We ran PBEsol on the V-Cr-Co compound V4CrCo (P4/mmm, no. 123) and found that its minimum optical phonon frequency ω_min at the Γ point (imaginary modes negative) is 112.4 cm⁻¹.
We ran SevenNet-l3i5 (machine-learned potential) on the Sr-Rh-In-Sn compound Sr3RhIn3Sn2 (P-62m, no. 189) and found that its minimum optical phonon frequency ω_min at the Γ point (imaginary modes negative) is -47.82 cm⁻¹.
When La3ScZn4 (P4/mmm) is calculated with PET-MAD-S 1.6 (machine-learned potential), the minimum optical phonon frequency ω_min at the Γ point (imaginary modes negative) is 45.37 cm⁻¹.
We ran PBEsol on Hf4AlP (P4/mcc) and found that its minimum optical phonon frequency ω_min at the Γ point (imaginary modes negative) is 90.52 cm⁻¹.
We ran SevenNet-l3i5 (machine-learned potential) on Cs4HgP2 (R-3m) and found that its minimum optical phonon frequency ω_min at the Γ point (imaginary modes negative) is 25.35 cm⁻¹.
When Ca2Zn3Al (P63/mmc) is calculated with PET-OMat-S (machine-learned potential), the minimum optical phonon frequency ω_min at the Γ point (imaginary modes negative) is 76.40 cm⁻¹.
When BaCa3Pd (I4mm) is calculated with PBEsol, the minimum optical phonon frequency ω_min at the Γ point (imaginary modes negative) is 56.81 cm⁻¹.
We ran PBEsol on the V-Ru compound V11Ru (Immm, no. 71) and found that its minimum optical phonon frequency ω_min at the Γ point (imaginary modes negative) is 162.0 cm⁻¹.
We ran rVV10 on NbGeTe4 (Cmc21, no. 36) and found that its minimum optical phonon frequency ω_min at the Γ point (imaginary modes negative) is -26.41 cm⁻¹.
We ran SevenNet-l3i5 (machine-learned potential) on zirconium cobalt silicide (Zr3CoSi2) (Pnma, no. 62) and found that its minimum optical phonon frequency ω_min at the Γ point (imaginary modes negative) is 72.56 cm⁻¹.
We ran SevenNet-0 (machine-learned potential) on the Sc-Ni-Zn compound Sc5Ni4Zn (P4/mmm, no. 123) and found that its minimum optical phonon frequency ω_min at the Γ point (imaginary modes negative) is 37.88 cm⁻¹.
When Ag2CuIn4 (C2/m) is calculated with PBEsol, the minimum optical phonon frequency ω_min at the Γ point (imaginary modes negative) is 52.19 cm⁻¹.
When the Zr-Cu-Ga compound Zr4CuGa (P4/mcc, no. 124) is calculated with PBEsol, the minimum optical phonon frequency ω_min at the Γ point (imaginary modes negative) is 92.25 cm⁻¹.
When copper hafnium sulfide (Cu2HfS3) (P21/m, no. 11) is calculated with SevenNet-l3i5 (machine-learned potential), the minimum optical phonon frequency ω_min at the Γ point (imaginary modes negative) is 47.88 cm⁻¹.
When the Hf-Ru-Rh compound Hf4RuRh3 (I4/mmm, no. 139) is calculated with PBEsol, the minimum optical phonon frequency ω_min at the Γ point (imaginary modes negative) is 85.29 cm⁻¹.
When calcium yttrium copper telluride (CaYCuTe3) (P21/m, no. 11) is calculated with PET-OMAD-S+D3(BJ) (machine-learned potential), the minimum optical phonon frequency ω_min at the Γ point (imaginary modes negative) is 40.44 cm⁻¹.